First-principles data

## YAgMo2O8 (space group C2/m)
HSE06 results
calculated minimum direct band gap: 3.68 eV
calculated fundamental gap including spin–orbit effects: 3.64 eV